DFT results

lithium niobite (LiNbO2), -3% [11-20] uniaxial strain, lateral dimensions fixed / evGW@r2SCAN / calculated smallest direct gap 2.625 eV
GaAlN2 (space group P-4m2), +1.6% biaxial strain in the (001) plane, other dimensions held / QSGW (remark: doubtful: the differences between the cells may be largely numerical noise or rounding) / calculated smallest direct gap 4.681 eV